Computed values

Formula & Case & Method & Remark & Isotropic ²⁷Al hyperfine coupling a [MHz] & Axial ²⁷Al hyperfine coupling b (A∥ = a + 2b) [MHz] \\
\hline
AlN & Na dopant on an Al site, charge -1, spin 1/2, about Cs symmetry, nucleus: Al with 4 N at 1.81 to 1.91 Å, 5.12 Å from the atom with the most spin, mean of 2 alike & PBEsol on HSE06 geometries & the isotropic part lacks core polarization & -2.99 & 0.50 \\